First-principles data

1. H-terminated Ge(100)-(2×1) with one H per dimer atom, reaction Ge-H* + Hf(NEtMe)4 → Ge-NEtMe* + HfH(NEtMe)3 (ligand's swap with surface hydrogen), in-plane supercell area 1.28 nm²: r²SCAN+rVV10 ZPE correction to the adsorption energy of the unreacted adsorbed state 0.01 eV, difference in zero-point energy between the separated products and the separated reactants (products minus reactants) -0.01 eV
2. α-Al<sub>2</sub>O<sub>3</sub>(0001) slab with a fluorinated surface holding 15.3 F per nm², ligand transfer F* + CH3COCl → Cl* + CH3COF, which hands Cl to a top Al atom (originally bonded to 3 O and 3 F), 1.37 nm² slab cell: r²SCAN+rVV10 ZPE correction to the adsorption energy before reaction 0.02 eV
3. α-quartz SiO<sub>2</sub>(0001), geminal silanol coverage 9.7 nm⁻², reaction O-H* + SiH3(NiPr2) → O-SiH3* + HNiPr2 (first ligand exchange), in-plane supercell area 1.44 nm²: r²SCAN+rVV10 ZPE correction to the adsorption energy of the unreacted adsorbed state -0.01 eV, difference in zero-point energy between the separated products and the separated reactants (products minus reactants) 0.03 eV
4. Al-adatom (2 × 2) structure of the clean AlN(0001) surface, reaction Zn(C2H5)2(g) → ZnC2H5* + C2H5* (dissociative adsorption; ZnC2H5 goes to the Al adatom and C2H5 to the Al rest atom) at an adatom and the nearest rest atom (bare Al and bare Al), A<sub>cell</sub> = 1.00 nm²: r²SCAN+rVV10 ZPE correction to the pre-reaction adsorption energy -0.05 eV, ΔZPE of reaction from the separated reactants to the product -0.02 eV